DFT results

| compound | space group | case | method | remark | result |
|---|---|---|---|---|---|
| amorphous silicon oxycarbide with 9% C and no H (modelled as Si42C10O64) | - | one Xe atom, at one cell's bottleneck, in a ring of 9 Si and 9 O atoms, centred 2.46 Å from the nearest atom of the undisturbed glass, closest contact Xe to O 2.73 Å | PBE0-D3(BJ) on r2SCAN+rVV10 geometries | not checked against measurements; the glass is a bond-switching model | activation energy for permeation, from the gas phase to the top of the easiest path through the glass 1.36 eV; activation energy for diffusion, from the most stable site to the top of the easiest path through the glass 1.79 eV |
| (benzene)(1,3-cyclohexadiene)ruthenium adsorbed on Co(0001), with a full layer of H in fcc hollows | - | molecular adsorption, coverage 1.19 nm⁻² | r2SCAN+rVV10 | - | adsorbate charge state from Bader charge analysis (net charge, electron gain negative) 0.06 e; change in surface work function due to the adsorbate -0.62 eV; unsigned net spin moment of the adsorbate by Hirshfeld population analysis 0.00 Bohr magnetons |
| clean β-Si3N4(0001) surface | - | band of the rock of CH3 bonded to C (mixed with the rock of CH3 bonded to N; rock of CH2 bonded to C and N; the highest in wavenumber of 4 such; 2 modes per cell) at the reacting site after the step Hf(NEtMe)4 → Hf(NEtMe)3* + NEtMe*, cell covering 1.5 square nanometres | DFT-PBEsol | such values missed their lab check in r2SCAN+rVV10; the product may have lower forms | harmonic vibrational frequency (intensity-weighted average) 1178 cm-1 |
| H interstitial in an amorphous In-Ga mixed oxide (In:Ga = 1:1 by moles of metal) | - | simulation cell of 180 atoms, sample ID 6 | DD-PBE0 + transition-state theory with r2SCAN prefactors | a learned potential made the glass; the activation energy is too high, to judge by measurements | log D (base 10, D in cm²/s) for the +1 charge state at 100 °C -20.7; log D (base 10, D in cm²/s) for the +1 charge state at 200 °C -16.6; log D (base 10, D in cm²/s) for the +1 charge state at 300 °C -13.9; log D (base 10, D in cm²/s) for the +1 charge state at 400 °C -11.9 |
| dissociation of adsorbed RuO into adsorbed Ru and O on Al-terminated RuAl(100) | - | - | r2SCAN+rVV10//rev-vdW-DF2 | this method puts whole depositions too far uphill | ΔE_rxn (species adsorbed separately) -0.22 eV |
| amorphous In-Ga-Zn-O (In:Ga:Zn = 5:1:3) | - | Ga atom (neighbours O at 1.94, 1.97, 2.00, 2.02, 2.06 and 2.20 Å; nearest metal Zn at 2.87 Å), sample 4, generated by quenching, no defect introduced | LAK ΔSCF on r2SCAN geometries | not checked against measurements; a learned potential made the glass | Ga 2p core-level shift (CLS) from the mean Ga binding energy in the pristine film -0.17 eV |
| LiLaBi2 | P4/nmm | r²SCAN geometry | DFT-PBEsol | without dispersion, so weakly bound layers or chains may lie too far apart | ballistic conductance per unit area across the (001) plane 0.105 ×10¹⁵ S/m²; ballistic conductance per unit area across the (100) plane 0.380 ×10¹⁵ S/m²; ballistic conductance per unit area across the (110) plane 0.337 ×10¹⁵ S/m²; ballistic conductance per unit area across the (101) plane 0.356 ×10¹⁵ S/m²; ballistic conductance per unit area across the (111) plane 0.326 ×10¹⁵ S/m² |
| reaction Ru(Me-amd)(CO)2* → Ru(CO)2* + Me-amd* on Ru(10-15) | - | Me-amd: N,N'-dimethylacetamidinate | RPBE//rev-vdW-DF2 | the top lies below the separated reactants or products | activation barrier relative to the adsorbed reactant -0.15 eV |